1. Ge6Si5C in #6, point defect P_Si (site 2 of 5), 1-in-10 replacement: HSEsol density of states within about 0.4 eV of the Fermi level 0.125 states/eV per atom